According to r2SCAN+rVV10, P4/mmm MnPd(110) on Pnma SrGd2O4(100) has a shortest interatomic distance across the interface of 1.94 angstrom and an interface dipole of 2.13 eV.

According to HSE06 + spin-orbit coupling, the In0.25Al0.1875Ga0.5625As/In0.1875Ga0.8125As0.75Sb0.25 heterojunction grown on GaAs(001) has a CBO (In0.1875Ga0.8125As0.75Sb0.25 − In0.25Al0.1875Ga0.5625As) of -0.0769 eV, a VBO (In0.25Al0.1875Ga0.5625As − In0.1875Ga0.8125As0.75Sb0.25) of -0.462 eV, a calculated band gap of In0.25Al0.1875Ga0.5625As of 1.26 eV and a calculated band gap of In0.1875Ga0.8125As0.75Sb0.25 of 0.726 eV.

According to r2SCAN+rVV10, a film of Al(110) on BaSiN2(010) (remark: this method failed a lab check: work of separation) has an ideal work of separation (W_sep) of 0.711 J m⁻².

At the r2SCAN meta-GGA level, the (31-1) surface of Ti5N2 in C2/c, #15 shows a vacuum work function of 3.05 eV.

According to r2SCAN meta-GGA, Au3W on amorphous ZrO2 (remark: a learned potential made the glass; this method failed a lab check: effective work function on HfO₂) has an effective work function of 4.52 eV.

According to r2SCAN meta-GGA, CaFeAl4 in Pmma has a formation energy from the elements of -0.26 eV/atom.

According to r2SCAN+rVV10, a film of TiSi2(111) (Fddd) on 1T'-MoTe2(001) has an ideal work of separation (W_sep) of 0.428 J m⁻², a shortest interatomic distance across the interface of 2.74 angstrom and a contact potential difference V_CPD of -0.195 eV.

At the r2SCAN+rVV10 with HSE06 band edges level, the SnSe2(0001)/LaNbO4(110) heterojunction, coincidence cell 3 shows a VBO (SnSe2 − LaNbO4) of -0.0747 eV and a CBO (SnSe2 − LaNbO4) of -4.07 eV.